a V3AsTe3(10-10) slab in P63/m, No. 176 (terminated by Te over V, from the bulk band edges) was studied in HSE06, where its electron affinity equals 5.19 eV.
Within HSE06, a monoclinic Sr2ScSbO6(010) slab (terminated by 2 O over Sr2ScSbO2, from the bulk band edges) is found to have an electron affinity of 1.86 eV.
Within r²SCAN, the (111) surface of BaCuO2 (barium cuprate) in Cmcm, No. 63 (terminated by half a plane of Cu over O, from the bulk band edges) is found to have an electron affinity of 3.47 eV.
The (011) surface of MgCrO4 (magnesium chromate(VI)) in Cmcm, No. 63 (terminated by 4 O over Cr, from the bulk band edges) was studied in r²SCAN, where its electron affinity equals 5.78 eV.
The (11-20) surface of MgSe in R3m (ending in MgSe over MgSe, from the bulk band edges) was studied in HSE06, where its electron affinity equals 3.22 eV.
Within r²SCAN, an Y3Au3Sb4(211) slab in I-43d, No. 220 (terminated by Au over Sb, from the bulk band edges) is found to have an electron affinity of 4.39 eV.
Within r²SCAN, a Sr2PtIrO6(110) slab in C2/m, No. 12 (terminated by O over Sr, from the bulk band edges) is found to have an electron affinity of 4.03 eV.
a CaAlSiH(10-10) slab in P3m1, No. 156 (terminated by AlH over Si, from the bulk band edges) was studied in HSE06, where its electron affinity equals 4.69 eV.
Within r²SCAN, the (111) surface of GeSi7 in P-43m (ending in 4 Si over GeSi3, from the bulk band edges) is found to have an electron affinity of 4.46 eV.
an Al7BN8(010) slab in Cm, No. 8 (terminated by N over Al4N2, from the bulk band edges) was studied in HSE06, where its electron affinity equals 1.05 eV.
a MgTeO4(001) slab in P2/c, No. 13 (terminated by O over O and MgTe, from the bulk band edges) was studied in r²SCAN, where its electron affinity equals 5.52 eV.
Within HSE06, a DyAsTe(102) slab in Pnma, No. 62 (terminated by As over Te, from the bulk band edges) (remark: 4f levels left out) is found to have an electron affinity of 4.65 eV.